Crystal & Symmetry & Case & Theory & Remark & Result \\
\hline
H loss from CNH$_{2}$* to give CNH* and H* on the Si-terminated (210) facet of HfSi (axis convention b < c < a) & - & - & rev-vdW-DF2 & - & N-H bond length in the transition state (breaking bond) 1.55 Å; magnitude of the imaginary frequency at the transition state in the rigid-slab approximation 1194 cm-1; net Bader charge of the adsorbate at the transition state -1.55 e; ZPE difference between transition state and initial state -0.24 eV \\
4H-silicon carbide & - & defect pair of a carbon interstitial and titanium on the silicon site (C$_\text{i}$–Ti$_\text{Si}$), 4H polytype, charge +2, Cs symmetry, local vibrational mode: the 2nd highest of 2, mainly a stretch of Si-C, in a phonon gap & RPBE at r²SCAN's lattice & its lab check passed, but had no case like this & ν$_{harm}$ 657 cm-1 \\
ordered Hf$_{0.5}$Zr$_{0.5}$O$_{2}$ & Pc & interstitial hydrogen atom (H$_\text{i}$), polar orthorhombic phase, Hf and Zr in alternate (001) planes, charge -1, atom: Hf with 1 H at 2.02 Å and 7 O at 2.07 to 2.40 Å, 2.0 Å from the defect & PBEsol ΔSCF on r²SCAN geometries & such values missed their lab check, which had only other elements; the frozen core may make Hf's shifts 10 to 20% too large & Hf 4f core-level shift relative to the perfect crystal -0.26 eV \\
monoclinic ZrO$_{2}$($\bar{1}$11) hydroxylated to 4.5 bridged OH groups/nm² & - & S atom (in C2H5S; bonded to C, and to Zr of the surface; accepting 2 H bonds from O) of reacted EtSH (split into C2H5S (on Zr) and H (on O)), coverage 0.75 per nm² & HSE06 ΔSCF on r²SCAN+rVV10 geometries & not checked against measurements; other products may be lower & shift in sulfur 2p3/2 binding energy from that of sulfur bonded to hydrogen and carbon in ethanethiol vapour -3.17 eV \\
EtSH adsorbed on hydroxylated hexagonal La2O3(0001), with 10.0 OH per nm² & - & coverage 0.83 per nm², reacted: split into C2H5S (on La) and H (on O), 1 S-H bond opened & rev-vdW-DF2//r²SCAN+rVV10 & not checked against measurements; one of several forms of this termination; the surface is metastable, as it has a lower form; other products may be lower & reactive adsorption energy from the gas (negative if exothermic) -1.03 eV \\
single substitutional Ru impurity in the surface plane of Mo(100) & - & - & rev-vdW-DF2 & this method missed its lab check on pure metals & substitutional energy of Ru at the Mo site (μ_Ru and μ_Mo from the pure solids) -0.43 eV; seg. energy (ref. like site at depth 4.6 Å, negative favors this site) -0.83 eV \\
Hf(NMe2)4 adsorbed on TiN(111), with a full layer of NH in the places of the next N & - & coverage 0.68 per nm², intact & r²SCAN+rVV10 & not checked against measurements; an idealized termination & energy of adsorption, negative when adsorption is favorable -0.87 eV \\
clean Si(001)-2×1 with a single Sn atom immediately beneath the site & - & reaction SiH4(g) → SiH3* + H* (dissociative adsorption) at the two atoms of one dimer (bare Si and bare Si), 2.36 nm² cell & transition-state theory on HSE06-D3(BJ)//r²SCAN+rVV10 & r2SCAN+rVV10 missed its lab check on barriers & log10 of the surface reaction rate constant in s⁻¹, starting from the adsorbed state, at 800 °C 10.9; log10 of the surface reaction rate constant in s⁻¹, starting from the adsorbed state, at 1000 °C 11.1 \\
isolated neutral Na–Nb atom pair & - & lowest electronic state found, relative to the separate atoms & scalar-relativistic PBE0 & not checked against measurements & E$_{int}$ at R = 1.1 Å 57.32 eV; E$_{int}$ at R = 1.2 Å 38.31 eV; E$_{int}$ at R = 1.3 Å 25.50 eV; E$_{int}$ at R = 1.4 Å 17.02 eV; E$_{int}$ at R = 1.5 Å 11.46 eV; E$_{int}$ at R = 1.6 Å 7.842 eV \\
amorphous InGaZnO4 of low density (4.75 g/cm³) & - & O atom (bonded to 1 Ga and 2 Zn; 3.37 Å from the defect) at an O vacancy (charge 0; the missing O was bonded to 1 In and 3 Zn; nearest metals Zn at 1.6 Å, In at 1.6 Å, Zn at 2.3 Å, Zn at 3.0 Å and Zn at 3.1 Å) & DFT-r2SCAN & such values missed their lab check; a learned potential made the glass; includes a lasting rearrangement of the glass & ¹⁷O quadrupolar coupling constant C_Q 4.87 MHz; electric field gradient asymmetry parameter 0.89 \\
L12 Pt$_{3}$Sc & - & r2SCAN structure & DFT-HSE06 & - & ρ₀λ product (constant mean free path approximation) 10.5 ×10⁻¹⁶ Ω m² \\
H$_{2}$S on the bare TiC(100) surface & - & coverage 0.82 per nm², intact & vdW-DF2 & at best metastable, as a reacted form is lower in r2SCAN+rVV10 & min. d(S–Ti), adsorbate S to surface Ti 2.86 Å \\
non-crystalline In–Ga–Zn oxide with [In]:[Ga]:[Zn] = 2:1:1 & - & O atom (bonded to 2 In and 1 Ga; 3.87 Å from the defect) at an O vacancy (charge 0; the missing O was bonded to 2 In and 2 Zn; nearest metals In at 1.3 Å, In at 1.8 Å, Zn at 2.3 Å, Zn at 2.7 Å and Ga at 3.5 Å) & DFT-r2SCAN & not checked against measurements; a learned potential made the glass; includes a lasting rearrangement of the glass; with the core hole its sign may differ & O 1s XPS binding energy shift (initial-state approximation) referenced to the mean of all O sites in the defect-free film 0.09 eV; O 1s binding energy shift without final-state effects, relative to the same atom in the absence of the defect -0.13 eV \\
gaseous TiClI & - & name: chloroiodotitanium & B2GP-PLYP-D3(BJ)//ωB97X-D3(BJ) & not checked against measurements; a ground state's spin is unsure & AEA 1.38 eV \\
BaAl2Si2 & Cmcm & r2SCAN structure, axes a < c < b & DFT-r2SCAN & - & specific Sharvin conductance, (111) plane 0.146 ×10¹⁵ S/m² \\
free-standing (001) slab of monoclinic (P21/c) HfO$_{2}$ with 6 cation layers & - & with 2 HF taken up on each face per 26 Å² cell & r²SCAN+rVV10 & not checked against measurements; sensitive to the arrangement of H; the k-mesh can miss a band edge & bulk-referenced EA on the higher-vacuum-level side of the slab 3.37 eV; electron affinity from the bulk CBM at the surface with the lower vacuum level 2.79 eV \\